Simulation summary

Task: estimate the r2SCAN result for NiSc4N4 [I4/mmm].
Answer: E_form -1.87 eV/atom

Q: What does HSE06 give for BaSnIr2O6 [Cmcm] (temperature: 300)?
A: The c-axis lattice thermal conductivity at 300 K from the Boltzmann transport equation with HSE06 is 2.79 W/mK.

Task: estimate the r2SCAN+U result for Cu₃Mg₂TaO₆ [C2/m, no. 12].
Answer: E_form -2.20 eV/atom

Task: estimate the strained cells' levels (r2SCAN, without spin-orbit coupling) result for OsInGa₂ [P4̄2₁m, no. 113] (temperature: 300, bands: hse06, carriers: holes, doping: 19).
Answer: deformation potential constant for holes 1.1 eV

Q: What does HSE06 give for BaSrTi2O6 [R3m]?
A: The calculated band gap Eg is 3.60 eV.
In the lab, Ba0.5Sr0.5TiO3 (alloy, Pm-3m) shows an optical gap of 3.96 eV (film).

Task: estimate the HSE06+D3 result for (NO)(PF₆) [P1, no. 1].
Answer: magnetic moment per atom 0.00 μB/atom

Task: estimate the r2SCAN result for the (110) surface of HgZnS₂ [I4̄2d, no. 122].
Answer: surface energy σ 0.38 J m-2

Task: estimate the r2SCAN result for ScTi₄C₄O [P4₂/m, no. 84].
Answer: E_form -1.46 eV/atom

Q: What does r2SCAN's bands fitted to HSE06's (with spin-orbit coupling) give for half-Heusler TiNiSn?
A: The energy gap Eg of the band structure used, at the HSE06+SOC level is 0.60 eV.

Q: What does r2SCAN+U, harmonic give for CrO₂ [Pbcn, no. 60]?
A: The r²SCAN+U mean phonon frequency ⟨ω⟩ is 412 cm-1, the phonon zero-point energy EZP from r2SCAN with a Hubbard U correction is 76.7 meV atom⁻¹ and the phonon ω_max (r2SCAN+U) is 649 cm-1.

Task: estimate the r2SCAN result for Ti2V3C5 [R-3m].
Answer: theoretical density 5.48 g cm⁻³, ΔE vs. competing phases 35 meV atom⁻¹, E_coh 6.87 eV/atom and DOS at the Fermi level 0.40 per eV per atom

Q: What does rev-vdW-DF2 give for Ge3As2Te6 [C2/m]?
A: The E_form is -0.05 eV/atom.

Task: estimate the r2SCAN result for the (201) surface of Zr₂O [Pnnm, no. 58].
Answer: surface energy σ 1.95 J m-2

Task: estimate the r2SCAN result for Sc₂GeSi [Amm2, no. 38] (spin-orbit: if heavy).
Answer: 300 K resistivity of 8-nm-wide square nanowires from r2SCAN, corrected for spin-orbit interaction where applicable 14.6 μΩ·cm

Task: estimate the r2SCAN result for Tb3O4F [R-3m] (remark: 4f moments left out).
Answer: magnetic moment per atom 0.00 μB/atom

Q: What does r2SCAN give for YC [Cm, no. 8]?
A: The volume is 18.7 Å^3/atom.

Task: estimate the r2SCAN+U result for AlCrO₃ [R3c, no. 161] (temperature: 600).
Answer: four-phonon scattering fraction for heat-carrying modes at 600 K from the Boltzmann transport equation with r2SCAN+U 5.3 % and r2SCAN+U BTE phonon MFP at 50% thermal conductivity accumulation at 600 K 27.7 nm

Q: What does r2SCAN give for LuAlTeO₆ [P312, no. 149]?
A: The rigidity modulus is 95 GPa and the E is 241 GPa.

Q: What does r2SCAN+rVV10 give for Cs3BiTe3 [P213] (temperature: 300)?
A: The c-axis lattice thermal conductivity at 300 K from the Boltzmann transport equation with r2SCAN is 0.18 W/mK.

Q: What does r2SCAN with the coupling to phonons give for Pd₃S [Cmcm, no. 63]?
A: The r2SCAN electronic specific heat coefficient γ, including any spin-orbit correction is 2.52 mJ/(mol K²).

Task: estimate the r2SCAN+rVV10 result for the (212̄) surface of TlInGaI₃ [P2₁/m, no. 11].
Answer: surface energy σ 0.27 J m-2

Q: What does r2SCAN+U give for Mn2HF3 [P42/m]?
A: The calculated band gap Eg is 3.31 eV.

Q: What does r2SCAN+rVV10 give for RhPS [P1, no. 1]?
A: The magnetic moment per atom is 0.00 μB/atom.

Q: What does HSE06 give for PrTaO₄ [C2/c, no. 15] (remark: 4f levels left out)?
A: The calculated band gap Eg is 5.67 eV.